Calculated properties

Task: estimate the scalar-relativistic ωB97M-V result for an isolated C⁰–Si⁰ atom pair (lowest electronic state found, classical scattering, repulsive part of the potential, vs. center-of-mass energy) (remark: not checked against measurements).
Answer: momentum-transfer cross section at 100 eV 1.80 Å², momentum-transfer cross section at 300 eV 0.897 Å², momentum-transfer cross section at 1000 eV 0.374 Å² and momentum-transfer cross section at 3000 eV 0.135 Å²

Task: estimate the scalar-relativistic LDA result for an isolated Br⁰–Ba⁰ atom pair (lowest electronic state found, classical scattering, repulsive part of the potential, vs. center-of-mass energy) (remark: not checked against measurements).
Answer: momentum-transfer cross section at 100 eV 5.62 Å², momentum-transfer cross section at 300 eV 3.41 Å², momentum-transfer cross section at 1000 eV 1.83 Å² and momentum-transfer cross section at 3000 eV 0.958 Å²

Q: What does scalar-relativistic CCSD(T) give for an isolated Rh⁰–Lu⁰ atom pair (lowest electronic state found, classical scattering, repulsive part of the potential, vs. center-of-mass energy) (remark: not checked against measurements; less sure, as one determinant describes the pair poorly)?
A: The momentum-transfer cross section at 100 eV is 4.64 Å² and the momentum-transfer cross section at 300 eV is 3.15 Å².

Q: What does scalar-relativistic MP2 give for an isolated Rb⁰–Pd⁰ atom pair (lowest electronic state found, classical scattering, repulsive part of the potential, vs. center-of-mass energy) (remark: not checked against measurements)?
A: The momentum-transfer cross section at 100 eV is 4.63 Å², the momentum-transfer cross section at 300 eV is 3.03 Å², the momentum-transfer cross section at 1000 eV is 1.72 Å² and the momentum-transfer cross section at 3000 eV is 0.898 Å².

Task: estimate the scalar-relativistic LDA result for an isolated Ar⁰–Sb⁰ atom pair (lowest electronic state found, classical scattering, repulsive part of the potential, vs. center-of-mass energy) (remark: not checked against measurements).
Answer: momentum-transfer cross section at 100 eV 4.64 Å², momentum-transfer cross section at 300 eV 2.73 Å², momentum-transfer cross section at 1000 eV 1.39 Å² and momentum-transfer cross section at 3000 eV 0.678 Å²

Q: What does scalar-relativistic MP2 give for an isolated pair of neutral Tl and Pb atoms (lowest electronic state found, classical scattering by the repulsive part of the potential, by centre-of-mass energy) (remark: not checked against measurements)?
A: The momentum-transfer cross section at 100 eV is 6.31 Å² and the momentum-transfer cross section at 300 eV is 4.26 Å².

Task: estimate the scalar-relativistic PBE0 result for an isolated Na⁰–Cr⁰ atom pair (lowest electronic state found, classical scattering, repulsive part of the potential, vs. center-of-mass energy) (remark: not checked against measurements).
Answer: momentum-transfer cross section at 100 eV 2.85 Å², momentum-transfer cross section at 300 eV 1.51 Å², momentum-transfer cross section at 1000 eV 0.692 Å² and momentum-transfer cross section at 3000 eV 0.312 Å²

Q: What does scalar-relativistic ωB97M-V give for a homonuclear pair of neutral molybdenum atoms in isolation (lowest electronic state found, classical scattering, repulsive part of the potential, vs. center-of-mass energy) (remark: not checked against measurements)?
A: The momentum-transfer cross section at 100 eV is 4.33 Å², the momentum-transfer cross section at 300 eV is 2.95 Å², the momentum-transfer cross section at 1000 eV is 1.74 Å² and the momentum-transfer cross section at 3000 eV is 0.917 Å².

Task: estimate the scalar-relativistic PBE0 result for an isolated pair of neutral Sc and Lu atoms (lowest electronic state found, classical scattering by the repulsive part of the potential, by centre-of-mass energy) (remark: not checked against measurements).
Answer: momentum-transfer cross section at 100 eV 4.13 Å², momentum-transfer cross section at 300 eV 2.58 Å², momentum-transfer cross section at 1000 eV 1.43 Å² and momentum-transfer cross section at 3000 eV 0.754 Å²

Q: What does scalar-relativistic PBE0 give for an isolated C⁰–Pd⁰ atom pair (lowest electronic state found, classical scattering, repulsive part of the potential, vs. center-of-mass energy) (remark: not checked against measurements)?
A: The momentum-transfer cross section at 100 eV is 2.32 Å², the momentum-transfer cross section at 300 eV is 1.44 Å², the momentum-transfer cross section at 1000 eV is 0.707 Å² and the momentum-transfer cross section at 3000 eV is 0.310 Å².

Task: estimate the scalar-relativistic r2SCAN result for an isolated Cs⁰–Tl⁰ atom pair (lowest electronic state found, classical scattering, repulsive part of the potential, vs. center-of-mass energy) (remark: not checked against measurements).
Answer: momentum-transfer cross section at 100 eV 6.34 Å², momentum-transfer cross section at 300 eV 4.07 Å², momentum-transfer cross section at 1000 eV 2.36 Å² and momentum-transfer cross section at 3000 eV 1.32 Å²

Task: estimate the scalar-relativistic CCSD(T) result for an isolated pair of neutral N and Ca atoms (lowest electronic state found, classical scattering by the repulsive part of the potential, by centre-of-mass energy) (remark: not checked against measurements; less sure, as one determinant describes the pair poorly; the basis may hold a barely bound electron too tightly).
Answer: momentum-transfer cross section at 300 eV 1.18 Å², momentum-transfer cross section at 1000 eV 0.512 Å² and momentum-transfer cross section at 3000 eV 0.202 Å²